| Compound | Space group | System | Method | Remark | Result |
|---|---|---|---|---|---|
| Pt₅CuP | P4/mmm | - | LDA | - | electronic density of states near the Fermi level (within about 0.2 eV) 0.761 states/eV per atom |
| VO | P6̄2m | cell parameters taken from TiO | LAK | - | electronic density of states near the Fermi level (within about 0.2 eV) 0.878 states/eV per atom; spin polarization P close to the Fermi level 79.49 %; largest on-site spin moment 1.330 Bohr magnetons |
| Pd₂CuAuZn | Cmcm | cell parameters taken from Pd₂AgAuZn | r2SCAN | - | electronic density of states near the Fermi level (within about 0.2 eV) 0.288 states/eV per atom |
| Hg2SnS2Te | P3m1 | - | PBEsol | - | electronic density of states near the Fermi level (within about 0.2 eV) 0.240 states/eV per atom |
| RuIrCo | P3m1 | - | LAK | - | electronic density of states near the Fermi level (within about 0.2 eV) 0.799 states/eV per atom; spin polarization P close to the Fermi level -3.31 %; largest on-site spin moment 2.219 Bohr magnetons |
| SrMgPd₂Cd | I4̄m2 | - | LDA | - | electronic density of states near the Fermi level (within about 0.2 eV) 0.374 states/eV per atom |
| CaCuFeGe2 | I-4m2 | - | PBEsol | not the ground state | electronic density of states near the Fermi level (within about 0.2 eV) 0.699 states/eV per atom; spin polarization P close to the Fermi level -31.17 %; largest on-site spin moment 1.963 Bohr magnetons |
| MoPd₆Au₂ | C2/m | - | WC | - | electronic density of states near the Fermi level (within about 0.2 eV) 0.932 states/eV per atom |
| Sn₂VS₃Te₃ | P3m1 | - | SCAN | - | electronic density of states near the Fermi level (within about 0.2 eV) 0.481 states/eV per atom; spin polarization P close to the Fermi level 39.74 %; largest on-site spin moment 1.782 Bohr magnetons |
| Cd₂GeO₄ | I4/mmm | cell parameters taken from Pb₂GeO₄ | WC | - | electronic density of states near the Fermi level (within about 0.2 eV) 0.106 states/eV per atom |
| MgZnLa₂Al₂ | Immm | - | optB86b-vdW | - | electronic density of states near the Fermi level (within about 0.2 eV) 0.996 states/eV per atom |
| Cu₇Cd | Fm3̄m | +1.5% strain along [001], no Poisson relaxation | vdW-DF-cx | - | electronic density of states near the Fermi level (within about 0.2 eV) 0.316 states/eV per atom |
| ZrTaW₂C₄ | C2/m | under 1.5 GPa pressure | PBEsol | - | electronic density of states near the Fermi level (within about 0.2 eV) 0.243 states/eV per atom |
| MnAu₃Mg | P2₁/m | cell parameters taken from MnAu₃Al | r2SCAN | - | electronic density of states near the Fermi level (within about 0.2 eV) 0.343 states/eV per atom; spin polarization P close to the Fermi level -20.30 %; largest on-site spin moment 4.221 Bohr magnetons |
| hexagonal MoP | - | ε_biax = -1% in the (112̄0) plane | LDA | - | electronic density of states near the Fermi level (within about 0.2 eV) 0.411 states/eV per atom; avg. Fermi velocity vF 5.978 10⁵ m/s |
| HfCoGa₂ | Cmcm | ε_biax = +1% in the (100) plane | N12 | - | electronic density of states near the Fermi level (within about 0.2 eV) 0.457 states/eV per atom |